| formula | symmetry | theory | average electronic part of the relative permittivity | direction-averaged n(0) | ne − no |
|---|---|---|---|---|---|
| RbKNa2S2 | P4mm | GGA-PBEsol | 3.639 | 1.908 | 0.006 |